Calculated properties

| formula | symmetry | functional | modulus of rigidity (G) [GPa] | Young's modulus [GPa] |
|---|---|---|---|---|
| Mg3Zr12N16 | R-3m | r²SCAN | 170 | 413 |
| Sb4TeSe5 | P21/m | r²SCAN+rVV10 | 14 | 35 |
| trigonal Zn2Cu | No. 164 | r²SCAN+rVV10 | 36 | 99 |
| orthorhombic Sn5Zr3O16 | No. 65 | r²SCAN | 98 | 254 |
| orthorhombic Cu3Na3SeS2 | No. 59 | r²SCAN+rVV10 | 28 | 72 |
| rhombohedral Be16BC7 | No. 166 | r²SCAN | 221 | 484 |
| TiTa3V2C | Fd-3m | r²SCAN | 91 | 234 |
| rhombohedral Hf7ScB8C4 | No. 160 | r²SCAN | 218 | 501 |
| chalcopyrite CuBTe2 | - | r²SCAN | 47 | 116 |
| RhIr2V3O12 | Imm2 | r²SCAN+U | 53 | 137 |
| Li2Mg2S3 | R-3m | r²SCAN+rVV10 | 45 | 109 |
| Be2Al2O5 | Pna21 | r²SCAN | 82 | 202 |